First-principles data

Q: What does r²SCAN+rVV10 give for SiH(NMe2)3 adsorbed on bare α-Al2O3(0001) (molecular adsorption, coverage 0.73 nm⁻²)?
A: The distortion energy of the surface on adsorption is 1.00 eV, the distortion energy of the adsorbate, E_dist,ads is 1.28 eV, the ΔE_int of the deformed adsorbate and slab is -4.75 eV and the adsorption energy contribution from nonlocal vdW correlation is -0.76 eV.

Task: estimate the PBE0-D3(BJ)/SMD//B3LYP-D4 with no outer waters result for the aqueous conversion of [Mg(OH)2(H2O)4] (distorted octahedral, singlet) to [Mg(OH)2(H2O)2] (tetrahedral, singlet) (balanced with H2O(l)) (remark: not checked against measurements).
Answer: standard Gibbs energy change (ΔG°, 25 °C) -15.9 kJ/mol